hydroxyl-covered monoclinic HfO2(-111) with OH densities of 2.3 nm⁻² (terminal) and 2.3 nm⁻² (bridging), surface Hf atom (bonded to 6 O, and to Cl of the adsorbate; 1.6 Å below the adsorbate-free surface's top heavy atom; one of 2 alike) beside intact adsorbed AlCl3, coverage 0.76 per nm² / PBEsol ΔSCF on r²SCAN+rVV10 geometries (remark: its lab check passed, but had no case like this; less sure for a transition metal in a compound) / hafnium 4f7/2 core-electron binding energy shift (ΔCEBE) from the same level in the substrate: 0.20 eV
α-cristobalite SiO2(101) with 4.9 NH2 per nm², Hf atom (in C9H24HfN3; bonded to 3 N, and to 2 N of the surface) of the adsorbed product of the step N-H* + Hf(NEtMe)4 → N-Hf(NEtMe)3* + HNEtMe, coverage 0.61 per nm² / r²SCAN ΔSCF on r²SCAN+rVV10 geometries (remark: not checked against measurements; one of several forms of this termination; the surface is metastable, as it has a lower form; the product may have lower forms; less sure for a transition metal in a compound) / hafnium 4f7/2 photoemission binding-energy shift ΔEb, referenced to Hf bound to 4 N in tetrakis(ethylmethylamino)hafnium gas: -0.51 eV / initial-state part of the Hf 4f7/2 shift (relative to Hf bonded to 4 N in gaseous Hf(NEtMe)4): 0.02 eV / final-state (screening) part of the Hf 4f7/2 shift (relative to Hf bonded to 4 N in gaseous Hf(NEtMe)4): -0.53 eV
β-Si3N4(0001) with 6.0 NH2 and 6.0 NH per nm², Hf atom (in Cl4H5HfN3Ta; bonded to 3 N, and to 4 N of the surface) of the adsorbed product of the step Hf-N-H* + TaCl5 → Hf-N-TaCl4* + HCl (earlier: HfCl4 binds at N-H and loses Cl as HCl, then NH3 replaces the grafted group's Cl with NH2, releasing HCl (three times)), coverage 0.67 per nm² / PBEsol ΔSCF on r²SCAN+rVV10 geometries (remark: not checked against measurements; the product may have lower forms; less sure for a transition metal in a compound) / Hf 4f7/2 BE shift from Hf with 4 bonded Cl neighbors in HfCl4 vapor: -4.86 eV
Mo(110) (clean surface), Hf atom (in Cl3Hf; bonded to 3 Cl, and to 4 Mo of the surface) of the adsorbed product of the step HfCl4 → HfCl3* + Cl*, coverage 0.89 per nm² / RPBE ΔSCF on r²SCAN+rVV10 geometries (remark: not checked against measurements; the product may have lower forms; less sure for a transition metal in a compound) / Hf 4f7/2 BE shift from Hf with 4 bonded Cl neighbors in HfCl4 vapor (WF of the adsorbate-free surface added): -4.10 eV